DFT results

ThAsSe [P4/nmm], (0 0 1) slab
functional: r2SCAN+rVV10
work function: 3.86 eV